When an O atom (bonded to 2 In and 2 Ga at 1.88 to 2.27 Å) in amorphous In-Ga mixed oxide with a molar In-to-Ga ratio of 1:1 (undefected host, quenched structure no. 4) is calculated with r2SCAN with semicore states (remark: such values missed their lab check; a learned potential made the glass), the oxygen-17 quadrupolar coupling C_Q is -3.34 MHz.
When an O atom (bonded to 1 In, 1 Ga and 1 Zn; 2.65 Å from the defect) at an O vacancy (charge +2; the missing O was bonded to 2 In and 2 Zn; nearest metals Zn at 2.0 Å, In at 2.4 Å, In at 2.4 Å, Zn at 3.0 Å and Ga at 3.4 Å) in amorphous In-Ga-Zn-O (In:Ga:Zn = 1:1:2) is calculated with HSE06 on r2SCAN geometries (remark: such values missed their lab check; a learned potential made the glass; includes a lasting rearrangement of the glass), the oxygen-17 quadrupolar coupling C_Q is 4.98 MHz.
When Se on N's site in β-Si3N4 (space group P63/m) (on the N site with 3 Si neighbours at a mean 1.73 Å, net spin 0 μB at charge +1 and 1 μB at charge 0, in a metastable form at charge +1) is calculated with HISS (remark: one charge is never the lowest (negative U); one vibration describes it poorly; from an extrapolated curve; such values missed their lab check), the electron–phonon coupling strength (Huang–Rhys factor) in charge state 0, from the geometry of charge state +1 is 59.
When the aqueous cleavage of the Si-O bond of Si(OSiH3)F2-OSiH3 (a cluster model of SiO2) by water (helped by NH4⁺) (explicit solvation by 3 further H2O, 1 mol dm⁻³ etchant, by an associative mechanism) is calculated with LC-ωPBE-D3(BJ)/SMD//B3LYP-D4 (remark: this method missed its lab check), the G(reactant complex) − G(separated reactants) at 25 °C is 38.9 kJ/mol, the relative Gibbs energy of TS1 (Si-O formation, 25 °C, separated reactants taken as zero) is 49.9 kJ/mol, the relative Gibbs energy of intermediate 1 (adduct, 25 °C, separated reactants = 0) is 42.2 kJ/mol, the ΔG of TS2 vs. separated reactants (H transfer, 25 °C) is 43.3 kJ/mol, the free energy of intermediate 2 (an adduct) with respect to the isolated reactants at 25 °C is 39.7 kJ/mol and the Gibbs free energy of the third intermediate (adduct) relative to the separated reactants at 25 °C is 50.6 kJ/mol.
When the reaction cyclo[C(CH2CH3)(SiH2)CHCHCHCH]* → (EtCp)* + SiH2* on Si-terminated CoSi2(111) is calculated with r2SCAN+rVV10//rev-vdW-DF2 (remark: the same calculation in rev-vdW-DF2 missed its lab check), the ETS − EIS, with the adsorbed reactant as initial state is 0.46 eV.
We ran r2SCAN+rVV10 on one NH3 molecule in amorphous SiO2 containing one OH for every six silicon atoms (simulated as Si36O75H6) (lowest-energy interstitial site of one cell, centre 2.52 Å from the nearest pristine host atom, shortest contact with the host N···H 1.65 Å, static configuration) (remark: the glass is a bond-switching model) and found that its 7th highest harmonic normal-mode frequency of the gas species with the glass network fixed is 510 cm-1, its 8th highest harmonic normal-mode frequency of the gas species with the glass network fixed is 480 cm-1, its 9th highest harmonic normal-mode frequency of the gas species with the glass network fixed is 240 cm-1, its 10th highest harmonic normal-mode frequency of the gas species with the glass network fixed is 200 cm-1, its 11th highest harmonic normal-mode frequency of the gas species with the glass network fixed is 180 cm-1 and its 12th highest harmonic normal-mode frequency of the gas species with the glass network fixed is 160 cm-1.
When Si (space group Fd-3m, no. 227) (under uniaxial strain perpendicular to (100), in-plane lattice parameters fixed) is calculated with PBEsol, the σ_true at 18% tensile strain is 22.3 GPa, the σ_true at 21% tensile strain is 24.4 GPa, the σ_true at 24% tensile strain is 25.8 GPa, the σ_true at 27% tensile strain is 26.7 GPa, the σ_true at 30% tensile strain is 27.1 GPa and the σ_true at 33% tensile strain is 26.9 GPa.
When the product complex of the vapor-phase ligand redistribution TaCl5 + AlH3 → TaHCl4 + AlH2Cl (2S+1 = 1) is calculated with PBE0-D3(BJ)//ωB97X-D3(BJ) (remark: not checked against measurements), the ΔH(298 K) relative to separated reactants is -154.9 kJ/mol.
When dissociative electron ionisation of an isolated GeClBr molecule giving neutral GeCl, Br⁺ and 2 outgoing electrons is calculated with r2SCAN-D4//ωB97X-D3(BJ) (remark: not checked against measurements), the minimum energy thermochemically required for the reaction at 0 K is 15.37 eV.
When an O atom (bonded to 3 In at 2.03 to 2.11 Å) in amorphous In-Ga-Zn-O (In:Ga:Zn = 4:2:3) (undefected host, quenched structure no. 3) is calculated with LAK on r2SCAN geometries (remark: such values missed their lab check; a learned potential made the glass), the oxygen-17 quadrupolar coupling C_Q is 4.19 MHz.
We ran rev-vdW-DF2 on star-C4 adsorbed on Si-terminated TaSi2(10-12) (star-C4: three bare carbon atoms around a fourth) and found that its closest C(ads)–Si(surf) contact is 1.80 Å, its closest C(ads)–Ta(surf) contact is 2.20 Å and its longest C–C bond in the adsorbed species is 1.50 Å.
When AlH(CH3)2 on Al-terminated RuAl(100) is calculated with rev-vdW-DF2, the shortest bond from adsorbate Al to surface Al is 2.59 Å, the closest Al(ads)–Ru(surf) contact is 2.64 Å, the closest C(ads)–Al(surf) contact is 2.32 Å, the closest H(ads)–Al(surf) contact is 1.75 Å, the maximum Al–C bond distance in the adsorbate is 2.10 Å and the length of the Al–H bond in the adsorbed state is 1.76 Å.
We ran B2GP-PLYP-D3(BJ)//ωB97X-D3(BJ) on the gas-phase ion-pair formation e⁻ + TeOF2 → TeF2⁺ + O⁻ + e⁻ (remark: not checked against measurements) and found that its minimum energy thermochemically required for the reaction at 0 K is 12.16 eV.
When the B–vacancy pair (B_Ge–Va_Ge) in diamond-cubic Ge (space group Fd-3m, no. 227) (at the measured lattice, charge 0, spin 1/2, about Cs symmetry, nucleus: B with 3 Ge at 2.08 Å, part of the defect, 4.39 Å from the atom with the most spin) is calculated with HSE06 (remark: sensitive to the k-mesh), the ¹¹B nuclear quadrupole coupling eQV_zz/h is 3.55 MHz, the EFG asymmetry parameter η is 0.02 and the Voronoi atomic spin population ρ is 0.001 electrons.
We ran PBEsol on the band of the symmetric N-C stretch of CH3 bonded to N (mixed with the rock of CH3 bonded to N; one mode per cell) at the reacting site after the step O-H* + SiMe2(NMe2)2 → O-SiMe2(NMe2)* + HNMe2 on α-cristobalite SiO2(101) with 4.9 single silanols per nm² (1.6 nm² cell) (remark: not checked against measurements; the product may have lower forms) and found that its infrared intensity I⊥ (per cell, field perpendicular to the surface plane) is 38 km/mol.
We ran LAK on r2SCAN geometries on a Ga atom (bonded to 5 O; 2.36 Å from the defect) at interstitial H (charge +1; as a hydroxyl; nearest metals Ga at 2.4 Å, Ga at 2.5 Å, In at 2.5 Å, Ga at 2.8 Å and Ga at 2.9 Å) in amorphous In-Ga mixed oxide with a molar In-to-Ga ratio of 1:5 (remark: such values missed their lab check; a learned potential made the glass) and found that its ⁷¹Ga quadrupole coupling constant (C_Q) is 23.0 MHz.
When polar orthorhombic (Pca21) ZrO2 with Y on 6.25% of the cation sites and compensating vacancies on 1.56% of the O sites ((111) film at +2% biaxial strain, one quasi-random Zr30Y2O63 cell, single domain, axis 1 the long one and 3 along the polarization as counted from fluorite) is calculated with r2SCAN (remark: not checked against measurements), the elastic stiffness C44 is 71 GPa, the elastic stiffness C55 is 43 GPa and the elastic stiffness C66 is 82 GPa.
We ran r2SCAN+rVV10 on tetrakis(dimethylamido)hafnium adsorbed on clean (110) surface of molybdenum (1.12 nm² surface unit cell) and found that its molecular adsorption energy (negative if bound) is -3.72 eV.
We ran r2SCAN+rVV10//rev-vdW-DF2 on the reaction Ru(C6H6)* + O* → Ru(cyclo[CCHCHCHCHCH])* + OH* on Ru(10-15) (remark: the same calculation in rev-vdW-DF2 missed its lab check) and found that its Ea relative to separately adsorbed reactants is 1.82 eV.
We ran harmonic transition-state theory on RPBE//rev-vdW-DF2 on the dissociation step CHNH(ad) → CH(ad) + NH(ad) on β-Mo2N(001) with mixed Mo/N termination and found that its log₁₀ of the forward rate constant kf (s⁻¹) at 200 °C is -2.3, its log₁₀ of the forward rate constant kf (s⁻¹) at 300 °C is 0.5, its log₁₀ of the forward rate constant kf (s⁻¹) at 400 °C is 2.4 and its lg(k_rev/s⁻¹) at 300 °C, site-normalised, unit coverages is -7.6.
We ran DD-RSH-CAM on Ga on the Zr site in ZrSiO4 (space group I41/amd, no. 141) (remark: the carriers may be the host's own; a charge may not be stable; this method missed its lab check) and found that its transition level (-/3-) above Ev is 7.03 eV and its transition level (-/3-) below Ec is 0.95 eV.
We ran HSE06 on r2SCAN geometries on an O atom (bonded to 2 In and 2 Zn; 3.77 Å from the defect) at an O vacancy holding two H (charge +2; as one H on metal and a hydroxyl; the missing O was bonded to 2 In, 1 Ga and 1 Zn; nearest metals Ga at 1.8 Å, In at 2.2 Å, Zn at 2.5 Å, In at 2.5 Å and In at 3.6 Å) in amorphous In-Ga-Zn-O (In:Ga:Zn = 2:3:1) (remark: such values missed their lab check; a learned potential made the glass) and found that its oxygen-17 quadrupolar coupling C_Q is -1.54 MHz.
When O_N at the 180° (21-30) domain wall in wurtzite AlN (defect of charge +1, one per 83 Å² of domain wall, +4% biaxial strain at right angles to the polar axis, IDB* advancing by moving its pre-existing kinks (one every 2½ cells)) is calculated with r2SCAN+rVV10 (remark: not checked against measurements), the total barrier to moving the same area of domain wall with no defect present is 0.665 eV.
When the reaction O-H* + O-ZnEt* → (O)2Zn* + C2H6 (later ligand exchange; following O-H* + ZnEt2 → O-ZnEt* + C2H6; the grafted Zn is bonded to one O and one OH of the surface) on hydroxylated monoclinic HfO2(-111), with 2.3 terminal OH and 2.3 bridging OH per nm² (1.31 nm² cell) is calculated with ωB97M-V//r2SCAN+rVV10 (remark: r2SCAN+rVV10 missed its lab check on barriers), the forward reaction barrier, Ea,fwd is 1.95 eV and the reverse activation barrier measured from the adsorbed final state is 0.99 eV.